[DFT (r2SCAN)] carbon dangling bond back-bonded to three silicon atoms near the interface of SiO2 on the polar basal faces of 4H-SiC (model #3), 0.8 Å into the 4H-SiC from interface 2, the C face, (000-1), of 4H-SiC against SiO2, total charge 0, reaction: C-H → bare C + H in a nearby bond (remark: one path at one site in one model; the bonds that change differ from those named; the same calculation in HSE06 missed its lab check): forward barrier height = 3.58 eV, reverse activation energy = 0.34 eV, reaction energy = 3.24 eV
[r2SCAN+rVV10] normal In-O bond near the interface of a-Al2O3 on a-InGaZnO4, 2.0 Å into the amorphous InGaZnO4 from interface 1, total charge 0, reaction: In-O + H2 → In-H + H-O (remark: one path at one site in one model; the bonds that change differ from those named; not checked against measurements): forward barrier height = 0.74 eV, reverse activation energy = 1.30 eV, reaction energy = -0.56 eV